First-principles data

Compound, Symmetry, Case, Theory, Remark, Result, observed
GaP₀.₃₁₂₅As₀.₆₈₇₅/MgS heterostructure on GaAs(110), -, -, HSE06 with spin–orbit coupling, -, VBM of the first layer relative to the second layer 2.58 eV; calculated band gap of the first layer 1.50 eV; calculated band gap of the second layer 4.53 eV, -
ZrO₂ covered by Al₃Ca, -, -, DFT-r2SCAN, a learned potential made the glass, vacuum WF of the gate electrode with the dielectric removed 2.89 eV; unrelaxed interfacial separation energy per unit area 1.94 J m-2, -
tetragonal AlInP₂ (100) [zincblende (110)]/orthorhombic SrZrO₃ (001) interface, -, -, r2SCAN+rVV10, -, work of interfacial separation 1.90 J m-2; shortest distance across the interface 1.78 Å; interfacial dipole 2.23 eV, -
Zn (101̄0)/monolayer α-In₂Se₃ (tetrahedral In down), -, -, r2SCAN+rVV10 with HSE06 band edges, "this method failed a lab check: a barrier's change between two contacts, against spectra", ΦBn 0.226 eV; ΦBp 1.31 eV, -
Ga0.5In0.5As/GaSb0.9375P0.0625 heterostructure on GaSb0.9375P0.0625(001), -, -, HSE06 with spin–orbit coupling, -, CBM of the second layer relative to the first layer 0.733 eV; VBM of the first layer relative to the second layer -0.384 eV; calculated band gap of the first layer 0.267 eV; calculated band gap of the second layer 0.616 eV, -
orthorhombic SiS₂ (110) on top of rhombohedral CdCN₂ (011̄2), -, -, r2SCAN+rVV10 with HSE06 band edges, -, VBM of the film relative to the substrate -1.33 eV; CBM of the film relative to the substrate -1.05 eV, -
Pbca HfO2(010) on I4/mmm Ba4Sb2O(001), -, -, r2SCAN+rVV10 with HSE06 band edges, -, VBM of the film relative to the substrate -4.21 eV; CBM of the film relative to the substrate 0.842 eV, -
ReO3-type scandium fluoride, -, -, DFT-r2SCAN, -, crystallographic density Dx 2.59 g cm⁻³; decomposition energy (negative if stable) -4220 meV/atom; cohesive energy per atom 5.92 eV/atom, "density = 2.5 g/cm³, cohesive energy = 5.86 eV per atom (heats of formation)"
"cubic Ba₃SnO (110)/fcc Cu (110) interface, coincidence cell 4", -, -, r2SCAN+rVV10, -, work of interfacial separation 1.24 J m-2; shortest distance across the interface 2.65 Å; Φ(film) − Φ(substrate) -2.72 eV, -
Fd-3m Si(110) on Pnma YFeO3(100), -, -, r2SCAN+rVV10 with HSE06 band edges, -, VBM of the film relative to the substrate 2.35 eV; CBM of the film relative to the substrate -0.162 eV, -
La2AlGe6, P-3m1, no spin, DFT-r2SCAN, -, volume 21.3 Å^3/atom, -
orthorhombic InGaN₂ (110) [wurtzite (10-10)] covered by rutile RuO₂ (101), -, -, r2SCAN+rVV10 with HSE06 band edges, this method failed a lab check: a barrier's change between two metals on one substrate, ΦBn 0.689 eV; ΦBp 0.906 eV, -
tetragonal SrWO₄ (001) on top of tetragonal LiOH (001), -, -, r2SCAN+rVV10 with HSE06 band edges, -, VBM of the film relative to the substrate -1.38 eV; CBM of the film relative to the substrate -1.62 eV, -
cubic LuRh₂ (110)/c-BN (110) interface, -, -, r2SCAN+rVV10, this method failed a lab check: work of separation, work of interfacial separation 2.08 J m-2, -
monoclinic VS₄ (111̄) covered by cubic HfRu (111), -, -, r2SCAN+rVV10 with HSE06 band edges, this method failed a lab check: a barrier's change between two metals on one substrate, ΦBn 0.975 eV; ΦBp 0.584 eV, -
bcc Li (100)/monoclinic Ni₅Ge₃ (110) interface, -, -, r2SCAN+rVV10, -, work of interfacial separation 2.48 J m-2; shortest distance across the interface 2.42 Å; Φ(film) − Φ(substrate) -1.61 eV, -
tetragonal InGaSb₂ (001) [zincblende (100)]/orthorhombic Te₂SO₇ (010) interface, -, -, r2SCAN+rVV10, -, work of interfacial separation 0.171 J m-2; shortest distance across the interface 2.74 Å; interfacial dipole -0.00942 eV, -
SiC (110) [F4̄3m] covered by marcasite-type NiSb₂ (010), -, -, r2SCAN+rVV10 with HSE06 band edges, this method failed a lab check: a barrier's change between two metals on one substrate, ΦBn 0.780 eV; ΦBp 1.44 eV, -
C2/m Sc2Si2O7(010) on P63mc BeO(10-10), -, -, r2SCAN+rVV10 with HSE06 band edges, -, VBM of the film relative to the substrate -0.241 eV; CBM of the film relative to the substrate -3.45 eV, -
Fddd TiSi2(111) on I4/mmm Sr2TiO4(001), -, -, r2SCAN+rVV10, this method failed a lab check: work of separation, work of interfacial separation 1.18 J m-2, -
body-centered tetragonal In (101)/hexagonal Hf (0001) interface, -, -, r2SCAN+rVV10, -, work of interfacial separation 2.74 J m-2; shortest distance across the interface 3.08 Å; Φ(film) − Φ(substrate) -0.668 eV, -
cubic GaSb (110) on top of chalcopyrite AgAlTe₂ (110), -, -, r2SCAN+rVV10 with HSE06 band edges, -, VBM of the film relative to the substrate 0.866 eV; CBM of the film relative to the substrate -0.482 eV, -
LaOBr/In2Se3-tet bilayer, -, -, r2SCAN+rVV10 with HSE06 band edges, -, CBM of the top layer relative to the bottom layer 1.62 eV, -
cubic AgBr (100) on top of hexagonal WSe₂ (0001), -, -, r2SCAN+rVV10 with HSE06 band edges, -, VBM of the film relative to the substrate -0.711 eV; CBM of the film relative to the substrate -0.182 eV, -
P4/nmm ZrSiS(001) on Pm-3n Nb3Ge(100), -, -, r2SCAN+rVV10, -, work of interfacial separation 2.06 J m-2; shortest distance across the interface 2.62 Å; Φ(film) − Φ(substrate) 0.825 eV, -
R-3m Bi2Te2S(0001) on Cmcm NaAlF4(010), -, -, r2SCAN+rVV10 with HSE06 band edges, -, VBM of the film relative to the substrate 4.50 eV; CBM of the film relative to the substrate -4.56 eV, -
rhombohedral FeBO₃ (0001) covered by hexagonal Zn (0001), -, -, r2SCAN+rVV10 with HSE06 band edges, this method failed a lab check: a barrier's change between two metals on one substrate, ΦBn 0.990 eV; ΦBp 2.74 eV, -
GaSb/In₀.₅Ga₀.₅As₀.₉₃₇₅Sb₀.₀₆₂₅ heterostructure on GaSb(110), -, -, HSE06 with spin–orbit coupling, a layer has next to no gap, CBM of the second layer relative to the first layer -1.00 eV; VBM of the first layer relative to the second layer 0.412 eV; calculated band gap of the first layer 0.593 eV; calculated band gap of the second layer 0.00201 eV, -
Fm-3m Ag(111) on P21/c BaO2H2(001), -, -, r2SCAN+rVV10, -, shortest distance across the interface 2.38 Å; interfacial dipole 1.96 eV, -
Si (001) contacted by Pt, -, -, r2SCAN with HSE06 band edges, -, ΦBn 0.658 eV; ΦBp 0.461 eV, "Pt on Si: Schottky barrier for electrons = 0.9 eV (n-type, typical value), Schottky barrier for holes = 0.25 eV (p-type; thin platinum silicide layer forms at interface)"
"tetragonal Cr₅B₃ (101)/tetragonal YSi₂ (001) interface, coincidence cell 2", -, -, r2SCAN+rVV10, -, work of interfacial separation 3.94 J m-2; shortest distance across the interface 2.06 Å; Φ(film) − Φ(substrate) 0.396 eV, -
Fm-3m Xe(100) on Fm-3m Tl2PtCl6(100), -, -, r2SCAN+rVV10 with HSE06 band edges, -, VBM of the film relative to the substrate -1.05 eV; CBM of the film relative to the substrate 3.36 eV, -